Calculated properties

Formula, Case, Theory, Remark, log10[uptake rate on Mo(110) / uptake rate on Si3N4] at 150 °C, log10[uptake rate on Mo(110) / uptake rate on Si3N4] at 250 °C, log10[uptake rate on Mo(110) / uptake rate on Si3N4] at 350 °C
bare Mo(110) versus amorphous Si3N4 with 4.3 NH2 and 4.3 NH per nm², "initial uptake of tricarbonyl(cycloheptatriene)molybdenum with no inhibitor, precursor at 10 Pa", transition-state theory on r2SCAN+rVV10 (no better than guessing on published processes), "this method missed its lab check on sticking probabilities; first steps on ideal surfaces, not a film's selectivity; one patch of a glass that a learned potential made; the slab has a lower form; this approach missed its lab check on selectivity; uptake on Mo(110) may be too high", 13.5, 12.0, 11.0